DFT results

Crystal & Space group & experimental value & Theory & Remark & Result \\
\hline
PtTiS$_{4}$ & P2/m & - & r²SCAN+rVV10 & - & density-of-states mass m$_{d}$* for holes 1.4 m₀; effective valence band density of states (300 K) 4.1e+19 per cm³; splitting of the top two valence bands 0.08 eV \\
C6H7ClO4S & P212121 & - & r²SCAN+rVV10 & - & computed lowest direct bandgap 4.53 eV \\
SrHg$_{2}$ & Imma & - & r2SCAN meta-GGA & - & enthalpy of formation -0.56 eV per atom \\
Nd(NO$_{3}$)$_{3}$·6H$_{2}$O & P$\bar{1}$ & formation enthalpy -728.39 kcal/mol for Nd(NO3)3(H2O)6 (298 K) & r²SCAN+rVV10 & - & enthalpy of formation -1.09 eV per atom \\
Sr$_{2}$RhPtZn & Imm2 & - & r2SCAN meta-GGA & - & plasma frequency 4.16 eV; RMS Fermi velocity 6.56 ×10⁵ m/s; ρ·λ 19.3 ×10⁻¹⁶ Ω m²; minimum plasma frequency 3.25 eV; maximum plasma frequency 4.64 eV; ρλ product along the best axis 16.2 ×10⁻¹⁶ Ω m² \\
Sr$_{2}$Mg$_{4}$Au$_{3}$Zn & P$\bar{4}$m2 & - & r2SCAN meta-GGA & - & λ$_{dip}$ (reflectance) 670 nm; reflectance R(λ$_{dip}$) 73 % \\
Fr$_{2}$RbHg$_{2}$F$_{7}$ & I4/mmm & - & r²SCAN shifted to the HSE06 gap & - & direct absorption onset at α = 1 μm⁻¹ 4.77 eV; computed blueshift of the absorption onset from the bandgap 1.76 eV; direct absorption onset at α = 10 μm⁻¹ 5.19 eV; direct contribution to the absorption coefficient at 589 nm 0.00 per μm; theoretical maximum power conversion efficiency of a 0.5 μm thick solar cell from direct absorption 0.0 % \\
CsAuAl$_{2}$Br$_{8}$ & R$\bar{3}$ & - & r²SCAN+rVV10 & - & volume per atom 31.2 Å3/atom \\
Pt$_{2}$AsTe & P$\bar{6}$m2 & - & r2SCAN meta-GGA & - & Te 5s electron count per atom (filled states) 1.8; centre of gravity of the occupied Te 5s states with respect to the Fermi energy -12.42 eV; Te 5p electron count per atom (filled states) 4.0; centre of gravity of the occupied Te 5p states with respect to the Fermi energy -4.77 eV \\
XeNO3F & P21/c & - & r²SCAN+rVV10 & - & electron effective mass in a direction tilted 32 degrees from the a axis 2.1 m₀; m$_{e}$* (32° from c*) 4.1 m₀; m$_{e}$*[010] 5.9 m₀ \\
C$_{14}$H$_{9}$ClN$_{4}$O$_{2}$ & P2$_{1}$ & - & r²SCAN+rVV10 & - & volume per atom 10.6 Å3/atom \\
Sr2InHfO6 & P21/c & - & HSE06 hybrid DFT & - & computed energy gap 0.00 eV \\
Bi3SbTe6 & R-3m & - & r²SCAN+rVV10 shifted to the HSE06 gap & - & RI at 589 nm (polarization ⊥ c) 6.29; index of refraction along c at a wavelength of 589 nm 7.68 \\
Sr$_{2}$Rh$_{4}$PtB$_{4}$ & Fmmm & - & r2SCAN meta-GGA & - & C$_{44}$ 80.7 GPa; C$_{55}$ 92.2 GPa; C$_{66}$ 69.6 GPa \\
YFeC$_{2}$ & Amm2 & - & r2SCAN meta-GGA & metallic, and in good metals electrons carry most of the heat & ratio of bulk modulus to shear modulus 1.63; longitudinal wave velocity 7.03 km/s; transverse elastic wave velocity v$_{t}$ 4.09 km/s; average sound velocity 4.54 km/s; θ$_{Debye}$ 583 K; minimal lattice thermal conductivity (k$_{min}$) 1.6 W m⁻¹ K⁻¹ \\
Hf4InC2Se & P-6m2 & - & r2SCAN meta-GGA & - & orbital-resolved DOS at E$_{F}$ for Hf 5d (eV⁻¹ per Hf atom) 0.25; orbital-resolved DOS at E$_{F}$ for In 5s (eV⁻¹ per In atom) 0.023; orbital-resolved DOS at E$_{F}$ for In 5p (eV⁻¹ per In atom) 0.093; orbital-resolved DOS at E$_{F}$ for C 2p (eV⁻¹ per C atom) 0.020; orbital-resolved DOS at E$_{F}$ for Se 4p (eV⁻¹ per Se atom) 0.020 \\